We ran HSE06 on the As_Sn defect in Nb6FeSn2 (No. 157) (1 in every 6 substituted) and found that its density of states within about 0.4 eV of the Fermi energy is 0.475 states/eV per atom.
When a neutral O interstitial in ScBiSe (P4/nmm) (24-atom cell) is calculated with r2SCAN, the density of states within about 0.4 eV of the Fermi energy is 0.385 states/eV per atom.
We ran PBEsol on the V_N⁰ defect in Mg2La2Sb2N (No. 139) (simulation box of 35 atoms) and found that its density of states within about 0.4 eV of the Fermi energy is 0.370 states/eV per atom.
We ran optB88-vdW on the Si_Ge⁰ defect in TaWGeSi3 (No. 99) (simulation box of 24 atoms) and found that its density of states within about 0.4 eV of the Fermi energy is 0.241 states/eV per atom.
We ran r2SCAN on a neutral Au-on-Pd antisite in Pd6AuIn8 (R-3) (30-atom cell) and found that its density of states within about 0.4 eV of the Fermi energy is 0.316 states/eV per atom.
When the V_Fe⁰ defect in quadruple perovskite YFe4Cu3O12 (No. 204) (simulation box of 40 atoms) is calculated with r2SCAN+rVV10, the density of states within about 0.4 eV of the Fermi energy is 0.242 states/eV per atom, the spin polarization P close to the Fermi level is -17.66 %, the net spin magnetic moment per cell is 21.28 μB and the largest local magnetic moment (spin contribution) is 3.708 μB.
We ran HSE03 on the Ir_Pt defect (next to 6 Al and 3 Zr) in ZrPtAl (No. 190) (1 in every 12 substituted) and found that its density of states within about 0.4 eV of the Fermi energy is 0.364 states/eV per atom.
When Hf4GaGeC2 (No. 187) is calculated with HSE03, the density of states within about 0.4 eV of the Fermi energy is 0.280 states/eV per atom.
We ran LDA (VWN) on Nb3V3CoRh (R3) and found that its density of states within about 0.4 eV of the Fermi energy is 1.101 states/eV per atom.
We ran rev-vdW-DF2 on C2Sn5Pb (No. 25) and found that its density of states within about 0.4 eV of the Fermi energy is 0.375 states/eV per atom.
When the Sn_In defect in Pt7In (No. 225) (1 in every 4 substituted) is calculated with r2SCAN+SOC, the density of states within about 0.4 eV of the Fermi energy is 0.935 states/eV per atom.
When a neutral Zr vacancy (site 4 of 4) in Zr8Ga4CN3 (P-3m1) (48-atom cell) is calculated with HSEsol, the density of states within about 0.4 eV of the Fermi energy is 0.289 states/eV per atom.
When the Zn_Ga⁰ defect in VZn2Ga (No. 123) (simulation box of 32 atoms) is calculated with r2SCAN, the density of states within about 0.4 eV of the Fermi energy is 0.329 states/eV per atom.
When Y6In2C (Fm-3m) is calculated with LDA, the density of states within about 0.4 eV of the Fermi energy is 0.676 states/eV per atom.
When the Mg_Pt⁰ defect (next to 4 Mg and 8 Pt) in MgPt2 (No. 141) (simulation box of 24 atoms) is calculated with PBEsol, the density of states within about 0.4 eV of the Fermi energy is 0.436 states/eV per atom.
We ran PBEsol+SOC on CrPd5P (No. 123) and found that its density of states within about 0.4 eV of the Fermi energy is 0.698 states/eV per atom, its largest local magnetic moment (spin contribution) is 3.189 μB and its highest atom-resolved orbital moment m_L in absolute value is 0.020 μB.
When the V_Co⁰ defect (next to 1 Co and 7 Sn) in Co3Sn4 (No. 166) (simulation box of 28 atoms) is calculated with r2SCAN, the density of states within about 0.4 eV of the Fermi energy is 0.532 states/eV per atom, the spin polarization P close to the Fermi level is -28.05 %, the net spin magnetic moment per cell is 8.449 μB and the largest local magnetic moment (spin contribution) is 1.373 μB.
When 6R-tantalum(IV) selenide is calculated with r2SCAN, the density of states within about 0.4 eV of the Fermi energy is 0.530 states/eV per atom.
When the Ag_Pd defect (next to 6 Pd, 1 Pt and 5 Sb) in PtPd3Sb (No. 12) (1 in every 18 substituted) is calculated with BEEF-vdW, the density of states within about 0.4 eV of the Fermi energy is 0.622 states/eV per atom.
We ran TM on the Bi_W defect in tungsten digermanide (WGe2) (No. 139) (1 in every 9 substituted) and found that its density of states within about 0.4 eV of the Fermi energy is 0.299 states/eV per atom.
When the V_Ta⁰ defect (site 3 of 3) in Ta3W3Mo (No. 8) (simulation box of 28 atoms) is calculated with BEEF-vdW, the density of states within about 0.4 eV of the Fermi energy is 0.727 states/eV per atom.
When the Nb_Ti defect in Zr3TiWSi3 (No. 188) (1 in every 4 substituted) is calculated with PBEsol, the density of states within about 0.4 eV of the Fermi energy is 0.596 states/eV per atom.
When the Fe_Sn defect in α-elemental tin (3.12% Fe-doped) is calculated with BLYP, the density of states within about 0.4 eV of the Fermi energy is 0.343 states/eV per atom and the largest local magnetic moment (spin contribution) is 3.052 μB.
When the Pt_Pd defect in ScPd2Zn3 (No. 191) (8.33% Pt-doped) is calculated with PBEsol, the density of states within about 0.4 eV of the Fermi energy is 0.537 states/eV per atom.
When PtPdAgAl (No. 99) is calculated with r2SCAN, the density of states within about 0.4 eV of the Fermi energy is 0.256 states/eV per atom.
We ran r2SCAN on the C_i⁰ defect in Ag2GaAl6 (No. 12) (simulation box of 27 atoms) and found that its density of states within about 0.4 eV of the Fermi energy is 0.339 states/eV per atom.
When Ti2SiGe3 (C222) is calculated with TM, the density of states within about 0.4 eV of the Fermi energy is 0.385 states/eV per atom.
When Hf6RhSn2 (No. 189) is calculated with HISS, the density of states within about 0.4 eV of the Fermi energy is 0.553 states/eV per atom.
When the V_W⁰ defect (site 1 of 3) in W3MoC2 (No. 10) (simulation box of 36 atoms) is calculated with r2SCAN+D3(BJ), the density of states within about 0.4 eV of the Fermi energy is 0.469 states/eV per atom.
We ran r2SCAN-L on a neutral Sr interstitial in SrPt2Zn4 (P42/mnm) (28-atom cell) and found that its density of states within about 0.4 eV of the Fermi energy is 0.295 states/eV per atom.
When CsCo2Se2 (No. 139) is calculated with PBEsol+SOC, the density of states within about 0.4 eV of the Fermi energy is 0.966 states/eV per atom.
When La6AsP2Se3 (No. 12) is calculated with LDA, the density of states within about 0.4 eV of the Fermi energy is 0.354 states/eV per atom.